Simulation summary

- Mn2PdPtTe8 (space group C2/m): DFT-r2SCAN magnetic moment 0.51 μB/atom
- U2Pt2In (space group P4/mbm, No. 127), (100)-oriented surface, d_slab = 11.5 Å: DFT-r2SCAN (remark: not the ground state) magnetic moment 1.04 μB/atom